Computed values

B1 NaCl; vdW-DF-cx; formation energy from the elements: -2.0 eV atom⁻¹; vs observed: formation enthalpy = -411.15 kJ/mol (298.15 K)
LaRu4P12 (space group Im-3); BLYP; rigidity modulus μ of the isotropic aggregate: 91.5 GPa; Young's modulus of a randomly oriented polycrystal: 224 GPa; Poisson's ratio of a randomly oriented polycrystal: 0.223; C11: 249 GPa; C12: 77.0 GPa; C13: 77.0 GPa